| Formula | Case | Method | Remark | Result |
|---|---|---|---|---|
| the gas-phase addition MoO2(acac)2 + SiH4 → Mo(SiH3O)(acac)2(OH) | acac: acetylacetonate | transition-state theory with Eckart tunneling on ωB97M-V//ωB97X-D3(BJ) (ωB97X-V for some structures) | not checked against measurements; needs a change of spin, so may be far slower; may be far slower at low pressure; a path in another spin may be far faster | log10 of the HPL rate coefficient (cm³ molecule⁻¹ s⁻¹) on the singlet PES at 100 °C -33.2; log10 of the HPL rate coefficient (cm³ molecule⁻¹ s⁻¹) on the singlet PES at 200 °C -29.2; log10 of the HPL rate coefficient (cm³ molecule⁻¹ s⁻¹) on the singlet PES at 300 °C -26.6; log10 of the HPL rate coefficient (cm³ molecule⁻¹ s⁻¹) on the singlet PES at 400 °C -24.6 |
| a-Si2N2O whose surface holds 1.7 NH2, 3.4 OH and 3.4 NH per nm² | Zr atom (bonded to 4 Cl, and to 2 N of the surface) of intact adsorbed ZrCl4, areal coverage of 0.85 per square nanometer | r2SCAN ΔSCF on r2SCAN+rVV10 geometries | its lab check passed, but had no case like this; one small patch, and a learned potential made the glass; the surface is metastable, as it has a lower form; its calibration, in a metal, may not carry over; less sure for a transition metal in a compound | Zr 3d5/2 binding energy (referenced to the vacuum level of the adsorbate-free surface, calibrated to one measured line) 187.43 eV |
| amorphous In-Ga-Zn oxide (In:Ga:Zn = 1:2:1) | O atom (bonded to 2 Ga and 1 Zn; 3.13 Å from the defect) at an O vacancy (charge +2; the missing O was bonded to 2 In and 1 Ga; nearest metals Ga at 2.4 Å, In at 2.4 Å, In at 2.4 Å, Zn at 3.0 Å and In at 3.6 Å) | r2SCAN | such values missed their lab check; a learned potential made the glass | oxygen-17 quadrupolar coupling C_Q -4.76 MHz; electric field gradient asymmetry parameter 0.39 |
| a (110) superlattice of perovskite SrTiO3 and SrHfO3 | 2 and 2 cation planes in turn, stress-free, space group Pc, pseudocubic axes a ≤ b | r2SCAN+rVV10 | not checked against measurements; omits the quantum motion that keeps real SrTiO3 non-polar | mean Ti polar displacement ⟨u_a⟩ 0.006 angstrom; mean polar off-centring of titanium along the b axis 0.006 angstrom; avg. Ti polar shift ∥ c 0.144 angstrom |